DFT results

Crystal  Space group  System  Functional  Remark  top zone-centre optical mode [1/cm]
ScCdInO₄  R3m, #160  -  MACE-MPA-0 (machine-learned potential)  without LO-TO splitting  540
RbNaZnO₂  C2/c, #15  on the lattice of KNaZnO2  r2SCAN  without LO-TO splitting  541
ordered Cd₀.₃₇₅Hg₀.₂₅Zn₀.₃₇₅S  P3m1, #156  at 3 GPa  PBEsol  without LO-TO splitting  352
NbSi₄C₅  P3m1, #156  -  PET-OMat-S (machine-learned potential)  without LO-TO splitting  848